AlMe3 adsorbed on bare monoclinic HfO2(-111), undissociated, 0.76 molecules/nm²; rev-vdW-DF2//r²SCAN+rVV10 (remark: not checked against measurements; counts from the monomer, though the vapour can be largely dimers); adsorption energy (negative if bound): -1.98 eV
trigonal LiNbO<sub>3</sub>, Ti replacing Li (Ti<sub>Li</sub>); HSE06; closest titanium–oxygen distance, charge state 0: 1.93 angstrom; Ti displacement from the ideal lattice site, charge state 0: 0.16 angstrom
reduced-density amorphous InGaZnO<sub>4</sub> (ρ = 5.53 g cm⁻³), O atom (bonded to 3 In at 2.05 to 2.13 Å), pristine, quenched model 3; LAK on r²SCAN geometries (remark: such values missed their lab check; a learned potential made the glass); ¹⁷O quadrupole coupling constant (C_Q): 2.86 MHz
borophosphosilicate glass (Si<sub>28</sub>B<sub>6</sub>P<sub>4</sub>O<sub>75</sub>, B:P:Si = 3:2:14), one triplet O2 molecule, at one cell's bottleneck, in a ring of 5 Si, 1 B, 1 P and 7 O atoms, centred 1.99 Å from the nearest atom of the undisturbed glass, closest contact O to O 2.50 Å; PBE0-D3(BJ) on r²SCAN+rVV10 geometries (remark: not checked against measurements; the glass is a bond-switching model; the search can miss sites where the gas takes an electron or reacts); energy barrier for permeation from the gas phase to the highest saddle point on the most favourable path through the glass: 0.69 eV; bottleneck energy of the easiest diffusion path through the glass, relative to the most stable site: 0.83 eV
CHC on Ru(0001) with 7.9 preadsorbed CO per nm², periodic surface cell of 1.02 square nanometres; r²SCAN+rVV10//rev-vdW-DF2 (remark: the same calculation in rev-vdW-DF2 missed its lab check on clean surfaces); formation energy ΔE<sub>f</sub> with respect to gaseous CH<sub>4</sub> and H<sub>2</sub>: 2.47 eV; change in adsorption energy relative to the clean surface (positive = weaker binding): 0.48 eV
3C-SiC (space group F-43m), interstitial Zn, charge +2, no free-carrier scattering, 1e20 defects/cm³; r²SCAN + T-matrix and Boltzmann transport (remark: this method missed its lab check on dopants that give free carriers; the defect's scattering is probably a little low; may not be converged in the phonon mesh); drop in κ<sub>lat</sub> at T = 300 K: 59 %; thermal resistivity increment ΔW (300 K): 2.8 m K/kW
transition state for F diffusion into Al/Rh-terminated RhAl(110), 1.3 F atoms/nm², between its most stable site on the surface and that 2.15 to 4.3 Å deep; rev-vdW-DF2; lower frequency of the two F modes orthogonal to the reaction coordinate in a rigid host: 346 cm^-1; upper transverse-mode frequency of fluorine in the rigid-lattice approximation: 493 cm^-1
decomposition of surface-bound SiO to O* and Si* on Si-terminated CoSi<sub>2</sub> (111); rev-vdW-DF2 (remark: not checked against measurements); energy of reaction with all species adsorbed separately: 0.73 eV
dissociative electron capture by gaseous SiClI<sub>3</sub> to give SiClI<sub>2</sub> + I⁻; CCSD(T)//ωB97X-D3(BJ) (remark: not checked against measurements); thermochemical threshold E<sub>th</sub>(0 K): -0.10 eV
SF4 adsorbed on β-Si3N4(0001) with 6.0 NH2 and 6.0 NH per nm², coverage 0.67 per nm², intact; HSE06-D3//r²SCAN+rVV10 (remark: not checked against measurements); adsorption energy (negative if bound): -0.54 eV
gaseous CuI; ωB97X-D3(BJ); electric dipole moment: 5.15 D
gaseous MgClI⁺, doublet, cation of: chloroiodomagnesium; ωB97X-D3(BJ); net Hirshfeld charge on the Mg atom: 0.81 e; net Hirshfeld charge on the Cl atom: -0.27 e; net Hirshfeld charge on the I atom: 0.46 e; integrated spin density on the Mg atom (Hirshfeld partitioning): 0.03; integrated spin density on the Cl atom (Hirshfeld partitioning): 0.00; integrated spin density on the I atom (Hirshfeld partitioning): 0.97
gaseous OPh⁻, anion of: phenoxyl radical; ωB97M-V//ωB97X-D3(BJ); spin multiplicity of the lowest electronic state: 1
Si substituting for Mo at the coincidence interface of tetragonal MoSi2(110) with bcc Ta(110), antisite coverage of one per 1.06 nm², surface unit cells matched 3:7, relative rotation 24.7°, 1.4% and -3.1% strain on Ta; r2SCAN (remark: this method missed its lab check; an idealized interface, with no sites tried inside the Ta; the conductor would break within itself first); per-antisite change in W<sub>sep</sub>, Rice–Wang, antisite on the Ta fracture surface (embrittling if negative): -1.85 eV; change in the work of separation per area (antisite atom on the Ta fracture surface): -0.28 J/m²
quartz (O<sub>2</sub>Si) (space group No. 154), Ga interstitial defect (Ga<sub>i</sub>), in the lowest-energy configuration along its migration path; r2SCAN (remark: a rival form or path lies close; not checked against measurements); relaxation volume of the defect with charge +3, electron chemical potential at the VBM: -3.9 Å3; relaxation volume for q = +3, E<sub>F</sub> at the CBM: 40.8 Å3
amorphous Si<sub>2</sub>N<sub>2</sub>O surface terminated with 1.7 NH<sub>2</sub>, 3.4 OH and 3.4 NH groups per nm², reaction O-H* + Si3H8 → O-SiH2(SiH3)* + SiH4, at a gas pressure of 10 Pa, in a 1.18 nm² simulation cell; transition-state theory on rev-vdW-DF2//r²SCAN+rVV10 (remark: this method missed its lab check on sticking probabilities; its edge-sharing tetrahedra may be unusually reactive; one patch of a glass that a learned potential made; the slab has a lower form; with estimated vibrations); log10 k<sub>fwd</sub> (k<sub>fwd</sub> in s⁻¹, adsorbed reactant) at 250 °C: -2.7